PBEsol ΔSCF on r2SCAN+rVV10 geometries predicts that a surface Hf atom (bonded to 4 F and 4 O; 2.2 Å below the adsorbate-free surface's top heavy atom) beside intact adsorbed SiH2(NHtBu)2 on fluorinated monoclinic HfO2(-111), with 18.3 F per nm² (coverage 0.76 per nm²) (remark: its lab check passed, but had no case like this; the surface is metastable, as it has a lower form; a bond of the surface opens; less sure, as electrons probably drifted into a level that the hole pulls down; less sure for a transition metal in a compound) has a core-level Hf 4f7/2 binding-energy shift (relative to the substrate's own line) of 0.98 eV.